1. wurtzite GaN in P63mc, As on N's site next to Ca on Ga's site, charge 0, spin 1/2, about C3v symmetry, nucleus: N with 3 Ga at 1.88 to 1.91 Å and 1 Ca at 2.19 Å, 3.52 Å from the atom with the most spin, mean of 3 alike: r2SCAN on HSE06 geometries (remark: in a test radical the isotropic part was over 25% off the all-electron value) a_iso(¹⁴N) 2.02 MHz, axial part b of the ¹⁴N hyperfine interaction (A∥ = a_iso + 2b) 1.36 MHz
2. wurtzite AlN in P6_3mc, vacancy–zirconium defect pair (V_{N}–Zr_{Al}), charge -1, spin 1/2, about Cs symmetry, nucleus: N with 4 Al at 1.88 to 1.92 Å, 4.12 Å from the atom with the most spin, mean of 2 alike: HSE06 a_iso(¹⁴N) 3.08 MHz, axial part b of the ¹⁴N hyperfine interaction (A∥ = a_iso + 2b) 0.58 MHz, ¹⁴N quadrupole coupling constant e²qQ/h -0.13 MHz, asymmetry parameter of the electric-field-gradient (EFG) tensor 0.54, net unpaired spin inside the atomic Voronoi polyhedron 0.011 electrons, l = 0 projected spin population in the atom's PAW sphere 0.001 electrons
3. beta-Si3N4 in P6_3/m, substitutional rhenium on the silicon site, charge +2, spin 1/2, about Cs symmetry, nucleus: N with 2 Si at 1.77 to 1.79 Å and 1 Re at 1.85 Å, 1.85 Å from the atom with the most spin: PBEsol on HSE06 geometries a_iso(¹⁴N) -3.02 MHz, axial part b of the ¹⁴N hyperfine interaction (A∥ = a_iso + 2b) 2.09 MHz, ¹⁴N quadrupole coupling constant e²qQ/h 0.68 MHz, net unpaired spin inside the atomic Voronoi polyhedron 0.034 electrons
4. h-BN in P63/mmc, B on N's site next to B on N's site, at the measured lattice, charge +1, spin 1/2, about Cs symmetry, nucleus: N with 3 B at 1.45 Å, 3.56 Å from the atom with the most spin, mean of 2 alike: PBEsol on HSE06 geometries a_iso(¹⁴N) 2.02 MHz, axial part b of the ¹⁴N hyperfine interaction (A∥ = a_iso + 2b) 1.86 MHz, ¹⁴N quadrupole coupling constant e²qQ/h 0.36 MHz, net unpaired spin inside the atomic Voronoi polyhedron 0.035 electrons